Computed values

Nb₅Cu₄Rb₁₁Te₂₀ [P1]
functional: r2SCAN+rVV10
ΔEf: -0.8 eV/atom

MoMgCa₂O₆ [P2₁/c]
functional: HSE06 hybrid DFT
computed direct gap Eg^dir: 4.03 eV
computed band gap including spin-orbit coupling: 3.93 eV

Zn₂₃AgO₂₄ [C2/m], (010) slab
functional: r2SCAN meta-GGA
remark: may be polar
γ_surf: 0.8 J m-2

Sr2Ag5Zn5 [Pmmm]
functional: r2SCAN meta-GGA
volume: 20 Å^3/atom

Al₁₀Si₂O₁₉ [Pm]
functional: r2SCAN meta-GGA
density: 3.02 g/cm³
energy relative to the most stable decomposition products: 75 meV per atom
cohesive energy (E_coh): 6.38 eV/atom
measured: Al5SiO9.5 (alloy, mullite, Pbam): density = 3.1 g/cm³ (single crystal, 298 K)

In₂GeS₄ [C2/m]
functional: r2SCANh
volume: 22 Å^3/atom

Ga₃InGe₂S₂ [P222₁]
functional: r2SCAN meta-GGA
density: 4.72 g/cm³
energy relative to the most stable decomposition products: 33 meV per atom
cohesive energy (E_coh): 3.42 eV/atom

Ag7Hg2 [P-3m1]
functional: r2SCAN meta-GGA
ΔEf: 0.0 eV/atom